Calculated properties

| compound | space group | method | average interband ε₂ between 800 and 2500 nm |
|---|---|---|---|
| monoclinic Y2AuGe | P2_1/m, monoclinic | r²SCAN | 18 |
| YAu2Sb | R3m | r²SCAN | 26 |
| orthorhombic WRuPd | Cmcm, orthorhombic | r²SCAN | 52 |
| MAX-phase niobium gallium carbide | - | r²SCAN | 24 |
| orthorhombic ScNiIr | Imma, orthorhombic | r²SCAN | 49 |
| rhombohedral La2CF | R-3m, rhombohedral | r²SCAN | 4.4 |
| tetragonal Ta2Ni9Ge | P4/mmm, tetragonal | r²SCAN | 42 |
| tetragonal CaMnRhSi2 | I-4m2, tetragonal | r²SCAN | 25 |
| orthorhombic Y2PtAuAl4 | Amm2, orthorhombic | r²SCAN | 21 |
| tetragonal CoRh4Ga5 | P4/mmm, tetragonal | r²SCAN | 28 |
| trigonal Pa9O2N14 | P-3, trigonal | r²SCAN | 1.7 |
| tetragonal Ag12In3Sn | P4/mmm, tetragonal | r²SCAN | 28 |
| tetragonal HfRuIn5 | P4/mmm, tetragonal | r²SCAN | 24 |
| tetragonal RhPd2Bi | P4/mmm, tetragonal | r²SCAN | 48 |
| tetragonal Nb14WIn | P4/mmm, tetragonal | r²SCAN | 59 |
| Y5Rh2Te | I4/mcm | r²SCAN | 34 |